* bare Pt(111), O atom (bonded to Mo) of intact adsorbed MoO2Cl2, coverage 0.94 per nm²: PBEsol ΔSCF on r²SCAN+rVV10 geometries (remark: its lab check passed, but had no case like this; partly dissociated, with a bond stretched by over 18%) O 1s BE (vs. EF, one-point calibration to experiment) 529.69 eV
* bare amorphous Al2O3, F atom (in F5W; bonded to W, and to Al of the surface; F-W 2.00 Å, F-surface Al 1.99 Å) of reacted WF6 (split into F5W (on Al and O) and F (on Al)), coverage 0.90 per nm²: r²SCAN ΔSCF on r²SCAN+rVV10 geometries (remark: not checked against measurements; one small patch, and a learned potential made the glass; other products may be lower) initial-state contribution to the F 1s core-level shift relative to F bonded to W in gas-phase WF₆ -0.97 eV
* gaseous HCOOH, name: formic acid: binary-encounter-Bethe (BEB) theory on G0W0 levels//ωB97X-D3(BJ) (remark: not checked against measurements) total electron ionization cross section at 100 eV 5.42 Å², total electron ionization cross section at 200 eV 4.67 Å², total electron ionization cross section at 500 eV 2.93 Å², total electron ionization cross section at 1000 eV 1.82 Å²
* otherwise H-terminated Ge(001)-(2×1), reaction Ge2H6(g) → Ge2H5* + H* (dissociative adsorption; Ge2H5 goes to the Ge atom and H to the Sn atom) at the two atoms of one dimer (bare Ge and bare Sn), periodic surface cell, 2.56 nm²: HSE06-D3(BJ)//r²SCAN+rVV10 (remark: not checked against measurements) E_ads of the unreacted molecule (negative = bound) -0.75 eV, E(product) − E(separated reactants) -1.67 eV
* TiO₂(101) (anatase, clean surface), N atom (bonded to 2 C and Si) of intact adsorbed SiH3(NiPr2), θ = 0.86 nm⁻²: HSE06 ΔSCF on r²SCAN+rVV10 geometries (remark: its lab check passed, but had no case like this) N 1s core-level binding energy (CLBE, from the surface's pre-adsorption vacuum level, aligned to one measured peak) 403.55 eV
* near-interface V_Ga, fully strained (pseudomorphic) Al₀.₂₅Ga₀.₇₅N on GaN(0001), 1.0 Å into the Al₀.₂₅Ga₀.₇₅N from interface 2, the N-face (0001̄) of GaN against Al₀.₂₅Ga₀.₇₅N, site bonded to 4 N: HSE06 (remark: one site in one model; the defect moves or rebonds away from this site) total spin magnetization in charge state +2 1 μB, minimum nitrogen–nitrogen separation across the vacancy in the +2 charge state 1.43 Å, largest local magnetic moment by Hirshfeld analysis, on N, charge state +2 0.59 μB
* bare m-ZrO₂(1̄11) surface, ligand transfer O* + COCl2 → O-COCl* + Cl*, which hands Cl to a top Zr atom (originally bonded to 6 O), 1.33 nm^2 surface supercell: ωB97M-V//r²SCAN+rVV10 (remark: not checked against measurements) adsorption energy E_ads prior to reaction, with negative values for exothermic adsorption -0.91 eV, energy of the product relative to the separated reactants -3.07 eV
* gaseous Zr(NHMe)(NMe2)3, name: tris(dimethylamido)(methylamido)zirconium: ωB97M-V//ωB97X-D3(BJ) energy of the optimised cation relative to the vertically ionised molecule -0.68 eV